First-principles data

Formula & Space group & System & Theory & Remark & Largest local magnetic moment (spin contribution) [μ_B] \\
\hline
Eu$_2$CN$_2$Cl$_2$ & C2/m & - & LDA+U & - & 6.750 \\
CuBaP$_2$O$_7$ & P$\bar{1}$ & - & r²SCAN & - & 0.732 \\
Fe$_2$Ta$_2$LaSr$_3$O$_{12}$ & P1 & - & r²SCAN & - & 3.843 \\
TiTa$_2$O$_6$ & C2/m & - & HISS & - & 0.898 \\
VHf$_2$S$_4$Te$_2$ & - & Cl-for-S substitution (next to 1 Hf and 2 V) in a sheet, sublattice concentration 1/12 & HSE06 & - & 1.786 \\
CuBa$_2$Si$_2$O$_7$ & P$\bar{4}$2$_1$m & - & r²SCAN+D4 & - & 0.700 \\
CrSbSe & P213 & (001) surface, 12.6 Å film & PBEsol & - & 2.990 \\
MnCd$_4$S$_4$Se & I$\bar{4}$ & (1 0 0) surface plane, film thickness 13.8 Å & r²SCAN & - & 4.382 \\
β-Li3TaO4 & C2/c & Ru substituting for Ta, 1 in 4 & r²SCAN+D3(BJ)-ATM & doubtful: differences from other cells or methods may come from unequal k-meshes, smearings or other settings & 1.675 \\
RbCuMnTe2 & F222 & - & HSE06 & - & 4.448 \\
HfCs$_2$F$_4$Cl$_2$ & C2/m & neutral Cl vacancy, 36-atom supercell & r²SCAN+D3(BJ)-ATM & doubtful: differences from other cells or methods may come from unequal k-meshes, smearings or other settings & 0.134 \\
σ-Ni2P2O7 & P21/c & (010) surface, 4.9 Å film & BEEF-vdW & not the ground state & 1.611 \\
Ag4MnCoAl2S8 & C2 & - & HSE06 & - & 4.249 \\
ordered Rb$_{0.5}$Li$_{0.5}$Cl & Cmcm & neutral Rb vacancy, 48-atom supercell & r²SCAN & - & 0.096 \\
Ni$_2$CaO$_5$ & Cmcm & Cu-for-Ni substitution, 25% Cu-doped & HSE06 & not the ground state & 1.439 \\
VSmO$_4$ & - & slab model of the (101) surface, roughly 9 angstroms thick & HISS & - & 4.885 \\